## AlSnCu (Ima2)
DFT-r2SCAN results
D_calc: 6.708 g/cc
mean NN distance: 2.645 Å
lattice constant a: 5.221 Å
lattice parameter b: 6.314 Å
unit-cell edge length c: 6.284 Å
average distance between Al and its 15 nearest neighbours: 3.087 Å

## Cd3InGa8 (P-4m2, tetragonal)
DFT-r2SCAN results
mean density of states in a window of roughly ±0.4 eV centred on E_F: 0.362 states/eV per atom
frequency of the highest optical mode at Γ in the computed cell: 216.2 1/cm

## MoRu2Ni (P-6m2), at 3 GPa
DFT-r2SCAN results
in-plane ρ_0 × λ (⊥ c): 5.422 10⁻¹⁶ Ω m²
ρ_0λ along c: 6.554 10⁻¹⁶ Ω m²

## C40 CrSi2 (P6222, hexagonal), -1% biaxial strain in the (0001) plane
DFT-r2SCAN results
frequency of the lowest Γ-point optical mode (negative values denote imaginary frequencies): 211.6 1/cm

## Ca2AlGaTa2O10 (C2)
DFT-PBEsol results
⟨ε_∞⟩: 4.107
zero-frequency electronic refractive index (directional average): 2.026

## MgCuF4 (P21/c, monoclinic), on the lattice of MgAgF4
DFT (LDA) results
magnetic moment per atom: 0.17 μB per atom

## ScGaAlN3 (Imm2), at 7.5 GPa
evGW@r2SCAN results
computed direct band gap: 4.061 eV

## MgCdGe2P4 (I-4)
HISS results
computed band gap: 2.43 eV

## SrTiPt2Ga (I-4m2, tetragonal), -1.5% biaxial strain in the (001) plane
HISS results
mean density of states in a window of roughly ±0.2 eV centred on E_F: 0.683 states/eV per atom
strain energy per atom: 3.473 meV/atom
avg. in-plane stress (+ = tension): -1.721 GPa

## WMoAgAl9 (P312, trigonal)
DFT-HSE06 results
remark: doubtful: it includes the strain energy of another functional's geometry
ΔH_f: -0.10 eV atom⁻¹

## LiHg2AlSe4 (I-4, tetragonal), +3% biaxial strain in the (110) plane, other dimensions held
DFT-r2SCAN results
remark: without LO-TO splitting
highest phonon wavenumber at q = 0 (without LO–TO splitting): 340 1/cm

## FeCoSn4 (I422, tetragonal)
DFT-HSE06 results
remark: doubtful
ΔH_f: 0.04 eV atom⁻¹

## TaNi2As2 (P-3m1)
DFT-r2SCAN results
D_calc: 9.871 g/cc
mean NN distance: 2.360 Å
lattice constant a: 3.915 Å
unit-cell edge length c: 5.679 Å
average distance from the Ta site to its 12 nearest neighbors: 2.783 Å

## KLuS2 (R-3m, rhombohedral)
DFT (LDA) results
ΔH_f: -2.01 eV atom⁻¹

## K2BaCdBiSb (I212121)
DFT-PBEsol results
V/N: 38.9 Å³/atom

## NbNiCuAl (F-43m), on the lattice of ZrNiCuAl
DFT-r2SCAN results
magnetic moment per atom: 0.00 μB per atom